Simulation summary

With GGA-PBEsol, we obtain for cubic magnesium aluminate [Fd-3m] (spinel, (111)[11-2] shear, all other stress components relaxed) (remark: past the first instability in r2SCAN) a true shear stress (at 52.5% shear strain) of 21.7 GPa.

With RPBE, we obtain for trigonal silicon nitride [P31c] (α-Si3N4-type structure, sheared in the [-12-10] direction on (0001) planes, other five stress components relaxed) (remark: the indices depend on the axes' setting, which may be turned 180° about c from the usual one) a true shear stress (at 21% shear strain) of 24.3 GPa, a true shear stress (at 24.5% shear strain) of 27.7 GPa, a true shear stress (at 28% shear strain) of 30.9 GPa, a true shear stress (at 29.8% shear strain) of 32.0 GPa and a true shear stress (at 31.5% shear strain) of 32.7 GPa.

With RPBE, we obtain for orthorhombic nickel germanide [Pnma] (MnP structure with b < a < c, sheared on the (010) plane in the [001] direction, remaining stresses relaxed to zero) a true shear stress (at 1.4% shear strain) of 0.96 GPa, a true shear stress (at 3.5% shear strain) of 2.30 GPa, a true shear stress (at 7% shear strain) of 3.98 GPa, a true shear stress (at 8.8% shear strain) of 4.39 GPa, a true shear stress (at 10.5% shear strain) of 4.57 GPa and a true shear stress (at 11% shear strain) of 4.55 GPa.

Calculations on InAs [F-43m] (under a constant hydrostatic pressure of 8 GPa, in shear on (111) along [11-2], other stresses relaxed, stress and strain counted from the hydrostatic state) with r²SCAN yield a true shear stress (at 21% shear strain) of 2.30 GPa, a true shear stress (at 24.5% shear strain) of 2.38 GPa, a true shear stress (at 26.2% shear strain) of 2.39 GPa, a true shear stress (at 28% shear strain) of 2.38 GPa and a true shear stress (at 31.5% shear strain) of 2.30 GPa.

With GGA-PBEsol, we obtain for trigonal Ni2Al3 [P-3m1] (D5₁₃ structure, (11-20)[0001] shear, all other stress components relaxed) (remark: the indices depend on the axes' setting, which may be turned 180° about c from the usual one) a true shear stress (at 18.4% shear strain) of 13.2 GPa, a true shear stress (at 19.3% shear strain) of 13.3 GPa, a true shear stress (at 19.7% shear strain) of 13.3 GPa, a true shear stress (at 20.4% shear strain) of 13.0 GPa and a true shear stress (at 21% shear strain) of 12.5 GPa.

With RPBE, we obtain for Ti2AlN [P63/mmc] (MAX-phase structure, in shear on (10-10) along [-12-10], other stresses relaxed) a true shear stress (at 21% shear strain) of 19.0 GPa, a true shear stress (at 24.5% shear strain) of 19.9 GPa, a true shear stress (at 26.2% shear strain) of 19.9 GPa and a true shear stress (at 28% shear strain) of 16.5 GPa.

Calculations on orthorhombic Rh2Si [Pnma] (Co2Si structure with b < a < c, sheared on the (010) plane in the [001] direction, remaining stresses relaxed to zero) with r²SCAN yield a true shear stress (at 17.5% shear strain) of 9.20 GPa, a true shear stress (at 21% shear strain) of 9.50 GPa, a true shear stress (at 24.5% shear strain) of 9.76 GPa, a true shear stress (at 28% shear strain) of 9.84 GPa and a true shear stress (at 31.5% shear strain) of 9.63 GPa.

With RPBE, we obtain for cubic sodium chloride [Fm-3m] (sheared along [110] on (001), cell otherwise free to relax) a true shear stress (at 1.4% shear strain) of 0.17 GPa, a true shear stress (at 3.5% shear strain) of 0.42 GPa, a true shear stress (at 7% shear strain) of 0.83 GPa, a true shear stress (at 10.5% shear strain) of 1.21 GPa, a true shear stress (at 14% shear strain) of 1.55 GPa and a true shear stress (at 17.5% shear strain) of 1.83 GPa.

Calculations on TiSi2 [Cmcm] (C49 structure, axes a < c < b, in shear on (010) along [001], other stresses relaxed) with RPBE yield a true shear stress (at 1.4% shear strain) of 1.61 GPa, a true shear stress (at 3.5% shear strain) of 3.99 GPa, a true shear stress (at 7% shear strain) of 7.78 GPa, a true shear stress (at 10.5% shear strain) of 11.1 GPa, a true shear stress (at 14% shear strain) of 13.3 GPa and a true shear stress (at 17.5% shear strain) of 14.4 GPa.

With GGA-PBEsol, we obtain for cubic gallium antimonide [F-43m] (sheared along [100] on (001), cell otherwise free to relax) a true shear stress (at 21% shear strain) of 6.05 GPa, a true shear stress (at 22.6% shear strain) of 6.11 GPa, a true shear stress (at 24.5% shear strain) of 6.03 GPa and a true shear stress (at 28% shear strain) of 5.29 GPa.

Calculations on orthorhombic disilicon dinitride oxide [Cmc21] (sinoite, axes with c < b < a, shearing (100) in [001], with the rest of the stress tensor relaxed) with RPBE yield a true shear stress (at 21% shear strain) of 12.7 GPa, a true shear stress (at 24.5% shear strain) of 14.7 GPa, a true shear stress (at 28% shear strain) of 16.5 GPa, a true shear stress (at 31.5% shear strain) of 17.6 GPa, a true shear stress (at 32.4% shear strain) of 17.7 GPa and a true shear stress (at 33.2% shear strain) of 17.6 GPa.

Calculations on CuAl2 [I4/mcm] (C16 structure, in shear on (110) along [1-11], other stresses relaxed) with GGA-PBEsol yield a true shear stress (at 18.8% shear strain) of 6.85 GPa, a true shear stress (at 21% shear strain) of 6.65 GPa, a true shear stress (at 24.5% shear strain) of 6.68 GPa, a true shear stress (at 28% shear strain) of 6.71 GPa and a true shear stress (at 31.5% shear strain) of 6.47 GPa.

Calculations on Co [P63/mmc] (in shear on (0001) along [1-100], other stresses relaxed) with r²SCAN yield a true shear stress (at 1.4% shear strain) of 1.29 GPa, a true shear stress (at 2.4% shear strain) of 1.55 GPa, a true shear stress (at 3.5% shear strain) of 2.12 GPa, a true shear stress (at 5.2% shear strain) of 2.93 GPa, a true shear stress (at 6.1% shear strain) of 3.27 GPa and a true shear stress (at 7% shear strain) of 3.54 GPa.

Calculations on RuO2 [P42/mnm] (rutile-type structure, in shear on (001) along [010], other stresses relaxed) with r²SCAN yield a true shear stress (at 35.9% shear strain) of 34.5 GPa, a true shear stress (at 36.8% shear strain) of 31.9 GPa and a true shear stress (at 38.5% shear strain) of -7.92 GPa.

Calculations on cubic iron [Im-3m] (sheared along [11-1] on (123), cell otherwise free to relax) with r²SCAN (remark: functionals differ widely for this metal) yield a true shear stress (at 19.2% shear strain) of 7.55 GPa and a true shear stress (at 21% shear strain) of 6.56 GPa.